DFT results

r²SCAN run on hexagonal ordered Hf₀.₅Zr₀.₅ (202̄3) surface (P6̄m2, No. 187) finished: surface energy σ = 1.94 J/m2
r2SCAN+rVV10 run on hexagonal Dy (dysprosium) (P6₃/mmc, No. 194), (101̄5) facet finished: surface energy σ = 1.23 J/m2
r²SCAN run on orthorhombic Co2 Ge2 Ni1 (112) surface (Pmma, No. 51) finished: surface energy σ = 1.88 J/m2
r²SCAN run on orthorhombic C2 La1 Na1 O6 (112) surface (Pmc2₁, No. 26) finished: surface energy σ = 0.66 J/m2
r2SCAN+rVV10 run on In3SbTe3 (Cm), (001) surface (remark: may be polar) finished: surface energy σ = 0.49 J/m2
r²SCAN run on orthorhombic Al4 Y3 (112) surface (Immm, No. 71) finished: surface energy σ = 1.15 J/m2
r²SCAN run on zirconium tin carbide MAX phase (101̄0) surface (P6₃/mmc, No. 194) finished: surface energy σ = 1.58 J/m2
r²SCAN run on NaBi5Ta4O18 (Cm), (131) surface finished: surface energy σ = 0.95 J/m2
r²SCAN run on monoclinic C3 Ge3 In1 N1 (013) surface (Pm, No. 6) finished: surface energy σ = 1.99 J/m2
r²SCAN run on orthorhombic B6 V5 (081) surface (Cmmm, No. 65) finished: surface energy σ = 3.59 J/m2
r²SCAN run on YRhGa3Ge (I4mm), (116) surface finished: surface energy σ = 1.11 J/m2
r²SCAN run on hexagonal C1 Pb1 Th2 (202̄1) surface (P6₃/mmc, No. 194) finished: surface energy σ = 1.08 J/m2